First-principles data

## CH2CHCH adsorbed on Ni-terminated δ-Ni2Si(100) (axes b < a < c) precovered with 5.7 SiCl per nm², supercell area of 1.05 nm²
rev-vdW-DF2 results
remark: the layer rearranges into a higher form than its reference, and a lower one may exist
net Bader charge on the adsorbate: -0.85 e
work function change on adsorption: -0.10 eV
highest harmonic wavenumber of the adsorbate: 3040 cm-1

## In-Ga-Zn oxide (amorphous, 1:2:1 metal atomic ratio), O atom (bonded to 1 In and 2 Ga; to 3 Ga without the defect; 1.67 Å from the defect) at interstitial H (charge -1; as a hydroxyl; nearest metals In at 2.6 Å, In at 2.6 Å, Ga at 2.7 Å, Ga at 2.8 Å and Ga at 3.0 Å)
DFT (r2SCAN) results
remark: not checked against measurements; a learned potential made the glass; metals trap two of the electrons, and in HSE06 such forms are almost never as stable as charge +1; includes a lasting rearrangement of the glass; without the cell's charged background, about 0.2 eV higher per unit of positive charge; with the core hole its sign may differ
initial-state O 1s binding-energy shift (relative to its element's mean in the defect-free film): 0.06 eV
initial-state O 1s binding-energy shift (relative to the same atom without the defect): 0.76 eV

## wurtzite aluminium nitride (P63mc, No. 186), (V_{N}–Zr_{Al}) defect complex, charge 0, spin 1, about Cs symmetry, nucleus: Al with 3 N at 1.90 to 1.92 Å, 2.93 Å from the atom with the most spin, mean of 2 alike
hybrid DFT (HSE06) results
quadrupole coupling eQVzz/h of ²⁷Al: 3.80 MHz
field-gradient asymmetry η: 0.86
net spin on the atom (in its Voronoi cell): 0.200 electrons
net s spin on the atom (in its PAW sphere): 0.018 electrons
net p spin on the atom (in its PAW sphere): 0.035 electrons
net d spin on the atom (in its PAW sphere): 0.010 electrons

## β-Si3N4(0001) with 6.0 NH2 and 6.0 NH per nm², band of the antisymmetric N-H stretch of weakly hydrogen-bonded NH2 bonded to Hf and Si (one mode per cell) at the reacting site before the step N-Hf(NH2)(NEtMe)2* + NH3 → N-Hf(NH2)2(NEtMe)* + HNEtMe (earlier: Hf(NEtMe)4 binds at N-H and loses NEtMe as HNEtMe, then NH3 replaces the grafted group's NEtMe with NH2, releasing HNEtMe), 1.5 nm² cell
DFT-PBEsol results
remark: such values missed their lab check in r2SCAN+rVV10
harmonic wavenumber: 3445 cm-1

## ordinary bond between two Si atoms near the boundary between SiO2 and Si0.5Ge0.5(001) epitaxially strained to Si, 1.6 Å into the Si0.5Ge0.5 from interface 1, total charge 0, reaction: Si-Si + NH3 → Si-NH2 + H-Si
hybrid DFT (HSE06) results
remark: one path at one site in one model; the bonds that change differ from those named; an end point may not be fully relaxed; the start differs between HSE06 and r2SCAN; not checked against measurements
forward barrier: 2.66 eV
reaction energy (final less initial state): 0.97 eV

## the reaction SiH3CH3* → SiH2CH3* + H* on Si-terminated tetragonal MoSi2(112) precovered with 12.1 O per nm², 1.24 nm² cell
harmonic transition-state theory on RPBE//rev-vdW-DF2 results
remark: the layer has a lower arrangement that the search missed; the surface itself rearranges; may include a further rebuilding of the surface
log10 of the reaction probability per collision from the gas (300 °C, if the layer doesn't block it): -15.6

## solid Mn(C4H11NO)(acac)2 (C4H11NO has SMILES CN(C)CCO), molecular solid crystallizing in P-1, primitive cell containing 2 formula units
rev-vdW-DF2 results
remark: this method missed its lab check on differences between like compounds
change in zero-point energy on sublimation: -4.0 kJ/mol

## lone Nb ad-atom on Re(0001)
r²SCAN+rVV10 results
remark: this method missed its lab check on barriers
hopping diffusion barrier in the easiest direction: 0.208 eV

## an O vacancy near the interface of amorphous HfO2 on monolayer WS2, 1.1 Å into the amorphous HfO2 from interface 1
HSE06+D3(BJ) results
remark: one site in one model; shallow levels aren't counted; the defect moves or rebonds away from this site; a lower structure may be missing
stable charge across the gap of monolayer WS2: 2 e

## CuAu-ordered GaAlAs2 (P-4m2), interstitial Fe, an ordered alloy
DD-RSH-CAM results
distance from the Fe atom to its nearest neighbour, As (charge +2): 2.49 Å
distance from the Fe atom to its nearest neighbour, Ga (charge +1): 2.56 Å
distance from the Fe atom to its nearest neighbour, Ga (charge 0): 2.56 Å

## gas-phase H2 activation by CoH(PF3)3 through oxidative addition to yield CoH3(PF3)3
PBE0-D3(BJ)//ωB97X-D3(BJ) results
remark: the same calculation in ωB97M-V missed its lab check on transition metals' reaction enthalpies
reaction enthalpy at 298 K: -78.9 kJ/mol

## TiC (Fm-3m), P trapped at a vacancy of Ti, P next to 4 C, host C displaced off the lattice sites
r²SCAN+rVV10 on rescaled r²SCAN geometries results
remark: not checked against measurements; the lowest interstitial has a host atom off its site, which may take a high barrier to reach; in the undisturbed crystal it would dissolve less, bind to vacancies more strongly and perhaps move faster; the lone vacancy reconstructs, with host C displaced off the lattice sites
binding energy of interstitial P to the vacancy (positive if they attract, without zero-point energy): 5.73 eV
binding energy of interstitial P to the vacancy (positive if they attract, with zero-point energy from r2SCAN): 5.72 eV

## the reaction Al(N(CH3)2)Cl2* → Al(N(CH3)2)Cl* + Cl* on Al-terminated NiAl(100)
harmonic transition-state theory on r²SCAN+rVV10//rev-vdW-DF2 results
remark: the same calculation in rev-vdW-DF2 missed its lab check on barriers
log10 of the forward rate constant in s⁻¹ (200 °C): 9.7
log10 of the forward rate constant in s⁻¹ (300 °C): 10.2
log10 of the forward rate constant in s⁻¹ (400 °C): 10.6
log10 of the backward rate constant in s⁻¹ (300 °C, per site at unit coverages): 8.5
log10 of the reaction probability per collision from the gas (300 °C): 0.0

## In-Ga-Zn oxide (amorphous, 2:1:2 metal atomic ratio), O atom (bonded to 2 In and 1 Ga; 3.66 Å from the defect) at an O vacancy holding two H (charge +2; as one H on metal and a hydroxyl; the missing O was bonded to 3 In and 1 Zn; nearest metals Zn at 1.9 Å, In at 2.1 Å, In at 2.2 Å, Ga at 3.7 Å and In at 3.8 Å)
DFT (r2SCAN) results
remark: such values missed their lab check; a learned potential made the glass
quadrupole coupling C_Q of ¹⁷O: 5.03 MHz
field-gradient asymmetry η: 0.43

## amorphous In-Ga-Zn oxide (In:Ga:Zn = 2:3:1), O atom (bonded to 3 Ga; 3.23 Å from the defect) at interstitial H (charge +1; as a hydroxyl; nearest metals Ga at 2.4 Å, Ga at 2.5 Å, In at 2.7 Å, Ga at 2.9 Å and Ga at 3.0 Å)
DFT (r2SCAN) results
remark: such values missed their lab check; a learned potential made the glass
quadrupole coupling C_Q of ¹⁷O: 5.70 MHz
field-gradient asymmetry η: 0.52

## Cr at the coincidence interface of Ir(111) with O-terminated α-quartz SiO2(0001), one solute atom per 0.83 nm², matched at 13:4 surface cells, rotated by 13.9°, SiO2 strained by -0.4% and -0.4%
DFT-PBEsol results
remark: the same calculation in r2SCAN missed its lab check; an idealized interface, with no sites tried inside the SiO2; the partner has distorted; the fracture surfaces are metastable; the bare oxygen-rich face may have a lower form
Rice-Wang change in the work of separation per solute atom (negative if embrittling) (solute on the Ir fracture surface): 0.49 eV